DFT results

Compound	System	Method	Electron affinity χ [eV]
Bi2S2Se	neutral Se vacancy in a sheet, 35-atom cell	HSE06	4.83